First-principles data

## rhombohedral Ta$_{2}$Ni$_{3}$Ir [R-3m, #166]
SevenNet-l3i5 (machine-learned potential) results
atomic volume: 13.8 Å³/atom

## hexagonal BaNi$_{3}$Zn$_{2}$ [P6/mmm, #191]
GGA-PBEsol results
atomic volume: 15.7 Å³/atom